Simulation summary

| formula | system | functional | remark | stable defect charge from VBM to CBM of amorphous InGaZnO₄ [e] |
|---|---|---|---|---|
| W in place of Ga with additional H near the interface of amorphous SiO₂ atop amorphous InGaZnO₄ in model 2 | depth in a-InGaZnO₄ = 2.5 Å, relative to interface 1 | r2SCAN meta-GGA | one site in one model; shallow levels aren't counted; the passivant doesn't stay bonded at the defect; includes a wider rearrangement of the stack; its depth differs with its charge | 4 |